Computed values

CaLuCo₂Ge₂ in C2/m, No. 12 by PBEsol+DMFT => maximum long-time d-shell magnetic moment in the paramagnetic phase 0.261 μ_B, largest instantaneous d-shell magnetic moment 1.442 μ_B, quasiparticle mass enhancement 1.397
MoNi3 in P63/mmc by PBEsol+DMFT => maximum long-time d-shell magnetic moment in the paramagnetic phase 0.261 μ_B, largest instantaneous d-shell magnetic moment 1.800 μ_B, quasiparticle mass enhancement 1.336
HfTiNiSi₃ in Amm2, No. 38 by PBEsol+DMFT => maximum long-time d-shell magnetic moment in the paramagnetic phase 0.185 μ_B, largest instantaneous d-shell magnetic moment 1.637 μ_B, quasiparticle mass enhancement 1.196
VMo₃N₄ in P-6m2, No. 187, shear strain of +1.2% between the [0001] and [1-100] directions by PBEsol+DMFT => maximum long-time d-shell magnetic moment in the paramagnetic phase 0.090 μ_B, largest instantaneous d-shell magnetic moment 1.671 μ_B, quasiparticle mass enhancement 1.130